DFT results

- sulfur (S) [P3_221, trigonal]: optB86b-vdW density 2.26 g/cc, energy relative to competing phases 17 meV/atom; vs experiment: S (Fddd): density 2.05 g/cm³ (298 K, average of listed range)
- CrVO4-type titanium(III) phosphate: r2SCAN+U density 3.50 g/cc, energy relative to competing phases -45 meV/atom
- HfGeSe [P4/nmm]: r²SCAN density 9.72 g/cc, energy relative to competing phases -27 meV/atom, D(EF) 0.11 per eV per atom; vs experiment: density 9.8 g/cm³ (tetragonal, X-ray density from lattice parameters)
- Bi5Cu4S10 [C2/m, monoclinic]: r²SCAN density 6.43 g/cc, energy relative to competing phases 7 meV/atom, cohesion energy 3.34 eV per atom, D(EF) 0.38 per eV per atom; vs experiment: density 6.39 g/cm³ (single crystal, X-ray density, X-ray diffraction)
- Y2HfO5 [Cmcm]: r2SCAN+rVV10 density 5.88 g/cc, energy relative to competing phases 69 meV/atom, cohesion energy 7.56 eV per atom
- Ca7Tl3N2 [Cmmm]: r²SCAN density 5.21 g/cc, energy relative to competing phases 7 meV/atom, cohesion energy 3.29 eV per atom, D(EF) 0.42 per eV per atom
- Lu2Co3Al [R-3m, rhombohedral]: r²SCAN density 9.75 g/cc, energy relative to competing phases 15 meV/atom, cohesion energy 4.71 eV per atom, D(EF) 0.67 per eV per atom
- HfGeO4 [I41/a]: r2SCAN+rVV10 density 8.50 g/cc, energy relative to competing phases -21 meV/atom, cohesion energy 6.59 eV per atom
- B2 LaMg [Pm-3m]: r²SCAN density 4.31 g/cc, energy relative to competing phases -6 meV/atom, cohesion energy 2.95 eV per atom, D(EF) 1.06 per eV per atom
- L21 CeCu2In: r²SCAN density 8.28 g/cc, energy relative to competing phases 32 meV/atom, cohesion energy 3.83 eV per atom, D(EF) 0.82 per eV per atom
- MgFeC2 [Amm2]: GGA-PBEsol density 4.24 g/cc, energy relative to competing phases 215 meV/atom, D(EF) 0.48 per eV per atom
- Ni6Ir7 [R-3m, rhombohedral]: r²SCAN density 15.00 g/cc, energy relative to competing phases 437 meV/atom, cohesion energy 5.57 eV per atom, D(EF) 1.07 per eV per atom
- MoZn7 [Fm-3m, cubic]: r²SCAN density 8.04 g/cc, cohesion energy 2.01 eV per atom, D(EF) 0.274 per eV per atom
- Ti2(PO4)2(SO4) [Pc]: r2SCAN+rVV10 density 3.00 g/cc, energy relative to competing phases -17 meV/atom, cohesion energy 5.74 eV per atom
- LaY3Mn4Si4 [P4mm]: r²SCAN density 5.09 g/cc, energy relative to competing phases 12 meV/atom, cohesion energy 4.64 eV per atom, D(EF) 0.42 per eV per atom
- Zr3Co3Ga [Cmcm, orthorhombic]: r²SCAN density 7.78 g/cc, energy relative to competing phases 87 meV/atom, cohesion energy 5.19 eV per atom, D(EF) 0.68 per eV per atom